Computed values

PET-OMat-S (machine-learned potential) run on Al5PAs2Sb2 (Imm2) finished: frequency of the lowest Γ-point optical mode (negative values denote imaginary frequencies) = 60.13 1/cm, average lattice thermal conductivity at 300 K = 27.23 W/m·K, isotropic average of the lattice thermal conductivity tensor at 300 K in the absence of isotopic disorder = 27.65 W/m·K
PET-OMAD-S (machine-learned potential) run on Sc3GaN4 (Cmmm), (010) in-plane biaxial strain of -1.5%, no out-of-plane cell relaxation finished: frequency of the lowest Γ-point optical mode (negative values denote imaginary frequencies) = 101.4 1/cm
HISS run on ScCuS2 (R-3m) finished: frequency of the lowest Γ-point optical mode (negative values denote imaginary frequencies) = 82.19 1/cm
HSE06 run on HgCd2S2Se (R3m), at the lattice parameters of HgMg2S2Se finished: frequency of the lowest Γ-point optical mode (negative values denote imaginary frequencies) = 21.02 1/cm